Computed values

Crystal & Symmetry & System & Theory & Remark & Result \\
\hline
Ti2Rh & I4/mmm & +1% biaxial strain in the (100) plane & DFT (PBEsol) & - & density of states within about 0.2 eV of the Fermi level 0.491 states/eV per atom; mean Fermi velocity 3.999 10⁵ m/s; energy relative to the unstrained cell 2.778 meV/atom; mean in-plane stress, positive in tension 2.971 GPa \\
Ta$_{2}$WN$_{3}$ & Amm2, #38 & - & HISS+SOC & - & density of states within about 0.2 eV of the Fermi level 0.247 states/eV per atom \\
Cs2RuBr2Cl4 & I4/mmm & - & MACE-MPA-0 (machine-learned potential) & - & energy of formation -1.33 eV per atom \\
Y$_{2}$SeS$_{2}$ & C2/m, #12 & - & WC & doubtful: it includes the strain energy of another functional's geometry & energy of formation -2.06 eV per atom \\
ordered Cd$_{0.5}$Hg$_{0.25}$Zn$_{0.25}$Se & P$\bar{4}$m2, #115 & - & GAM & - & lowest optical phonon at the zone centre (negative if imaginary) 23.01 cm⁻¹ \\
La3CuSnSe7 & P63 & - & r2SCAN meta-GGA & - & volume 26.7 Å³ per atom \\
SrPdAuSi$_{2}$ & I$\bar{4}$m2, #119 & ε_[110] = +1.2%, uniaxial & r2SCAN+SOC & - & density of states within about 0.2 eV of the Fermi level 0.412 states/eV per atom; energy relative to the unstrained cell 0.693 meV/atom; uniaxial stress, positive in tension 0.988 GPa \\
As2SiO5 & Cmc21 & - & HSE06 hybrid DFT & doubtful: this method may have relaxed the cell to another structure than the given one & theoretical smallest direct gap 4.926 eV \\
Li$_{2}$BaAsP & I4mm, #107 & - & LAK & - & mean electron mass 0.42 electron masses \\
Mn2CoGe & F-43m & -1% biaxial strain in the (001) plane & r2SCAN meta-GGA & doubtful: the run may have ended in a false, metastable or unconverged electronic or spin state; without LO-TO splitting & top optical phonon 276 cm⁻¹ \\
BeCdSe2 & Pna21 & - & DFT (PBEsol) & - & static permittivity 9.8 \\
VSe & P6$_{3}$/mmc, #194 & ε_[0001] = -1%, uniaxial & HSE06 hybrid DFT & not the ground state; doubtful & theoretical band gap 1.14 eV \\